{"formula": "Cd₇ZnSeTe₇", "sg": "No. 160", "xc": "LDA", "remark": "doubtful: the gap is so narrow that the bands may be inverted", "orientationally averaged effective hole mass (harmonic average) [m0]": 0.114}
{"formula": "Hg₃ZnSTeSe₂", "sg": "No. 38", "xc": "vdW-DF2", "remark": "without LO-TO splitting", "ω_max(Γ) [cm^-1]": 188}
{"formula": "Ti₂TaC", "sg": "No. 194", "xc": "PBEsol", "electronic density of states near the Fermi level (within about 0.2 eV) [states/eV per atom]": 0.921}
{"formula": "Nb7Mo", "sg": "I4/mmm", "xc": "PBEsol", "mean atomic volume [Å^3/atom]": 17.2}